r2SCAN+U gives KAmW4O12 [P4/mmm] a net moment of 0.00 μB per atom. r2SCAN predicts that Zr6Co2N [#14] has a net moment of 0.00 μB per atom. r2SCAN gives Zr2Cr4Fe3C3 [#15] a net moment of 0.86 μB per atom. r2SCAN+U predicts that cubic cesium manganese fluoride [#221] has a net moment of 0.00 μB per atom. r2SCAN gives PdIrVO6 [#163] a net moment of 0.00 μB per atom. r2SCAN+rVV10 predicts that RbNp2S4 [P2/m] has a net moment of 1.00 μB per atom. r2SCAN gives Sc3Co2Ni [P4/mmm] a net moment of 0.14 μB per atom. r2SCAN+U predicts that RbMnZrF7 [#63] has a net moment of 0.00 μB per atom.